## Rh(100) + 3.5 Cl/nm² (adsorbed on the bare surface), periodic surface cell, 1.15 nm² in area
r2SCAN+rVV10 results
remark: from a provisional projection; its electronic state is in doubt
ICOHP_avg,before of retained Rh–Rh back bonds for surface Rh that ends up bonded to 1 added Cl: -1.33 eV
mean ICOHP of the intact Rh–Rh back bonds after modification, for surface Rh bonded to 1 added Cl: -1.26 eV